Calculated properties

DFT (r2SCAN) predicts that Ga2ZnGeN4 in No. 111 has a G of 108 GPa and an E of 274 GPa.
DFT (PBEsol) gives Ru3Zr4Sc in No. 123 a G of 57 GPa and an E of 149 GPa.
DFT (r2SCAN) predicts that InIr2Sb in No. 187 has a G of 57 GPa and an E of 153 GPa.
DFT (r2SCAN) predicts that LiCuFeSnS4 in Pc has a G of 23 GPa and an E of 60 GPa.